Calculated properties

| formula | space group | theory | volume [A^3/atom] |
|---|---|---|---|
| Ba4SbICl4 | Cm | GGA-PBEsol | 37.1 |
| Rb4CdP2 | R-3m | HSE | 41.0 |